The point defect Rh_i in Ta4N5 (tantalum nitride) [I4/m] was studied in RPBE on r2SCAN geometries (remark: not checked against measurements), where its E_sol(Rh) vs. bulk Rh equals 3.11 eV.

Cl trapped at a vacancy of Al in V2AlC [P63/mmc] (Cl next to 3 V, including the vacancy's formation, Cl taken from HCl with release of H2, removed Al referred to the pure element) was studied in PBEsol on rescaled r2SCAN geometries (remark: not checked against measurements), where its dissolution energy neglecting zero-point vibrations equals 2.95 eV and its heat of solution with the ZPE correction calculated in r2SCAN equals 2.95 eV.

The point defect Li_i in Mo2C (molybdenum carbide) [Pbcn] was studied in r2SCAN (remark: not checked against measurements), where its E_sol(Li) vs. bulk Li equals 2.95 eV.

The point defect Pd_Rh in RhAl intermetallic [Pm-3m] was studied in optB86b-vdW on r2SCAN geometries (remark: not checked against measurements), where its defect formation energy of dissolved Pd, chemical potentials fixed by bulk Pd and bulk Rh equals 0.73 eV.

One NH3 molecule in amorphous As2Se3 (at one cell's lowest site, centred 2.2 Å from the nearest atom of the undisturbed glass, closest contact N to As 2.38 Å) was studied in r2SCAN on r2SCAN+rVV10 geometries (remark: not checked against measurements; a learned potential made the glass; counted from a lower form of the glass), where its insertion energy (from the gas phase, negative when bound) equals -0.36 eV.

Within optB86b-vdW on r2SCAN geometries, the point defect Ir_C in NbC (niobium carbide) [Fm-3m] (chemical potentials bounded by the elemental phases or spontaneous vacancy formation, competing compounds not considered) (remark: not checked against measurements) is found to have an Ir impurity formation energy in the Nb-rich limit, referenced to bulk Ir of 4.16 eV and an Ir impurity formation energy in the C-rich limit, referenced to bulk Ir of 4.29 eV.

Within r2SCAN, Co interstitial in a-HfAl2O5 (charge state -1, E_F at midgap, averaged over the lowest-energy site of each cell) (remark: not checked against measurements; a learned potential made the glass; the glass settled further in some cells) is found to have a solution energy with bulk cobalt as the reference state of 4.08 eV and an E_sol (ref. free Co atom) of -0.55 eV.

indium interstitial in hydrogenated SiCN glass, 21 at.% hydrogen (charge state +1, E_F at midgap, averaged over the lowest-energy site of each cell) was studied in PBEsol on r2SCAN geometries (remark: not checked against measurements; the glass is a bond-switching model; the guest binds to a flaw of the glass in some cells; the glass settled further in some cells), where its solution energy with bulk indium as the reference state equals 1.12 eV and its E_sol (ref. free In atom) equals -1.61 eV.

The point defect Ge_C in W2C (tungsten carbide) [P-31m] (lowest of the nonequivalent sites, elemental-reference or zero-vacancy-energy bounds for the rich limits, equilibrium with other compounds disregarded) was studied in RPBE on r2SCAN geometries (remark: not checked against measurements), where its Ge impurity formation energy in the W-rich limit, referenced to bulk Ge equals 4.59 eV and its Ge impurity formation energy in the C-rich limit, referenced to bulk Ge equals 4.70 eV.

The point defect B_i in Mo3Si (molybdenum silicide) [Pm-3n] (lowest-energy site, B coordinated by 1 Si and 4 Mo, referenced to α-rhombohedral B) was studied in r2SCAN (remark: not checked against measurements), where its dissolution energy neglecting zero-point vibrations equals 3.44 eV.

Pd on Al's site in OsAl [Pm-3m] was studied in r2SCAN (remark: not checked against measurements), where its defect formation energy of dissolved Pd, chemical potentials fixed by bulk Pd and bulk Al equals 2.27 eV.

Within r2SCAN+rVV10 on r2SCAN geometries, an extra Sb atom in phosphosilicate glass with one P to eight Si (charge +3, Fermi level at mid-gap, mean over cells' lowest sites) (remark: not checked against measurements; the glass is a bond-switching model) is found to have a solution energy with bulk antimony as the reference state of 5.82 eV and an E_sol (ref. free Sb atom) of 3.03 eV.

Within PBEsol on r2SCAN geometries, the point defect Pd_Nb in NbAl3 intermetallic [I4/mmm] (remark: not checked against measurements) is found to have a defect formation energy of dissolved Pd, chemical potentials fixed by bulk Pd and bulk Nb of 0.49 eV.

Within PBEsol on r2SCAN geometries, the point defect Cr_Nb in Nb [Im-3m] (remark: not checked against measurements) is found to have an E_sol(Cr) vs. bulk Cr of 0.60 eV.

Within r2SCAN on r2SCAN+rVV10 geometries, one Ar atom in a-GeO2 (min.-energy site, 1 cell, d(center–nearest atom) = 3.38 Å in pristine glass, min. contact d(Ar···O) = 3.39 Å) (remark: not checked against measurements; a learned potential made the glass) is found to have an insertion energy (from the gas phase, negative when bound) of -0.08 eV.

One Ne atom in amorphous Zr2Al2O7 (at one cell's lowest site, centred 2.04 Å from the nearest atom of the undisturbed glass, closest contact Ne to O 2.46 Å) was studied in r2SCAN on r2SCAN+rVV10 geometries (remark: not checked against measurements; a learned potential made the glass; bonds of the glass change), where its insertion energy (from the gas phase, negative when bound) equals 0.99 eV.

One triplet O2 molecule in amorphous Na2Si2O5 (at one cell's lowest site, centred 2.37 Å from the nearest atom of the undisturbed glass, closest contact O to Na 2.58 Å) was studied in rev-vdW-DF2 on r2SCAN+rVV10 geometries (remark: not checked against measurements; a learned potential made the glass; bonds of the glass change; the search can miss sites where the gas takes an electron or reacts), where its insertion energy (from the gas phase, negative when bound) equals 0.04 eV.

The point defect Sn_P in MoP (molybdenum phosphide) [P-6m2] was studied in r2SCAN (remark: not checked against measurements), where its defect formation energy of dissolved Sn, chemical potentials fixed by bulk Sn and bulk P equals 3.15 eV.

Within r2SCAN, nitrogen trapped by the vanadium vacancy in VSi2 (vanadium silicide) [P6222] (relative to the defect-free crystal, N adjacent to 4 Si, NH3 as N source and H2 as by-product, pure V as reservoir for the removed V) (remark: not checked against measurements) is found to have a dissolution energy neglecting zero-point vibrations of 5.32 eV and a zero-point-corrected energy of solution ΔE_sol of 4.88 eV.

Within r2SCAN+rVV10, one triplet O2 molecule in amorphous SiO_x network with stoichiometry x = 1.75 (represented by Si40O70) (lowest-energy interstitial site of one cell, centre 3.19 Å from the nearest pristine host atom, shortest nonbonded contact O···O 3.10 Å) (remark: not checked against measurements; the glass is a bond-switching model; the search can miss sites where the gas takes an electron or reacts) is found to have an insertion energy (from the gas phase, negative when bound) of -0.35 eV and a zero-point energy correction to the solution energy of 0.02 eV.

The point defect Na_Si in Pd2Si (palladium silicide) [P-62m] (lowest of the nonequivalent sites, elemental-reference or zero-vacancy-energy bounds for the rich limits, equilibrium with other compounds disregarded) was studied in r2SCAN (remark: not checked against measurements), where its Na impurity formation energy in the Pd-rich limit, referenced to bulk Na equals -0.35 eV and its Na impurity formation energy in the Si-rich limit, referenced to bulk Na equals 1.73 eV.

Within PBEsol on r2SCAN geometries, Re interstitial in a-W64B20N16 (relaxation started from the biggest holes in the network, averaged over sites) (remark: not checked against measurements; a learned potential made the glass) is found to have a solution energy with bulk rhenium as the reference state of 0.65 eV.

La interstitial in a-GeO2 (charge state +2, E_F at midgap, averaged over the lowest-energy site of each cell) was studied in DD-PBE0 on r2SCAN geometries (remark: not checked against measurements; a learned potential made the glass), where its E_sol (ref. free La atom) equals -9.97 eV.

Within r2SCAN, Ca on Si's site in ZrSi2 [Cmcm] (the lowest of the inequivalent sites, rich limits set by the pure elements or spontaneous vacancies, ignoring other compounds) (remark: not checked against measurements) is found to have a Ca impurity formation energy in the Zr-rich limit, referenced to bulk Ca of 1.28 eV and a Ca impurity formation energy in the Si-rich limit, referenced to bulk Ca of 2.07 eV.

The point defect Zn_V in V2N (vanadium nitride) [P-31m] (chemical potentials bounded by the elemental phases or spontaneous vacancy formation, competing compounds not considered) was studied in RPBE on r2SCAN geometries (remark: not checked against measurements), where its Zn impurity formation energy in the V-rich limit, referenced to bulk Zn equals 2.58 eV and its Zn impurity formation energy in the N-rich limit, referenced to bulk Zn equals 1.31 eV.

The point defect Zr_Al in RuAl intermetallic [Pm-3m] was studied in PBEsol on r2SCAN geometries (remark: not checked against measurements), where its defect formation energy of dissolved Zr, chemical potentials fixed by bulk Zr and bulk Al equals -0.02 eV.

Within r2SCAN+rVV10 on rescaled r2SCAN geometries, carbon trapped by the nitrogen vacancy in HfN (hafnium nitride) [Fm-3m] (relative to the defect-free crystal, C adjacent to 6 Hf, CH4 as C source and H2 as by-product, pure N as reservoir for the removed N) (remark: not checked against measurements) is found to have a dissolution energy neglecting zero-point vibrations of 2.41 eV and a heat of solution with the ZPE correction calculated in r2SCAN of 1.86 eV.

One NH3 molecule in a-GeSe2 (min.-energy site, 1 cell, d(center–nearest atom) = 3.22 Å in pristine glass, min. contact d(N···Ge) = 2.15 Å) was studied in r2SCAN+rVV10 (remark: not checked against measurements; a learned potential made the glass; bonds of the glass change), where its insertion energy (from the gas phase, negative when bound) equals -0.80 eV and its zero-point energy correction to the solution energy equals 0.11 eV.

Within optB86b-vdW on r2SCAN geometries, the point defect Os_i in TaN (tantalum nitride) [P-6m2] (remark: not checked against measurements) is found to have an E_sol(Os) vs. bulk Os of 12.80 eV.

Within r2SCAN, the point defect La_Ta in TaB2 (tantalum boride) [P6/mmm] (remark: not checked against measurements; the ideal crystal is unstable in this method) is found to have a defect formation energy of dissolved La, chemical potentials fixed by bulk La and bulk Ta of 3.68 eV.

Sc on Rh's site in RhSi [Pnma] was studied in PBEsol on r2SCAN geometries (remark: not checked against measurements), where its defect formation energy of dissolved Sc, chemical potentials fixed by bulk Sc and bulk Rh equals 1.25 eV.

Ni interstitial in a-Nb2O5 (charge state +1, E_F at midgap, averaged over the lowest-energy site of each cell) was studied in r2SCAN (remark: not checked against measurements; a learned potential made the glass; charge or spin leaves the guest in some cells; the glass settled further in some cells), where its solution energy with bulk nickel as the reference state equals -0.25 eV and its E_sol (ref. free Ni atom) equals -4.84 eV.